Calculated properties

crystal  symmetry  system  theory  volume [Å³ per atom]
AlScLa2O6  R-3, rhombohedral  (0001) in-plane biaxial strain of +0.8%  SCAN  12